Computed values

Q: What does r²SCAN give for interstitial O near the a-HfO2/a-InGa3Zn2O8 interface (inside the amorphous HfO2 film, 3.1 Å off interface 1, +2 state bonded to 1 hafnium and 2 oxygen, -2 state bonded to 4 hafnium) (remark: one site in one model; the glass itself may hold the carrier; includes a wider rearrangement of the stack; the defect moves or rebonds away from this site; not converged with the cell's size; its depth differs with its charge; the same calculation in HSE06 missed its lab check)?
A: The defect level (0/-2) above EV of a-InGa3Zn2O8 is 1.21 eV.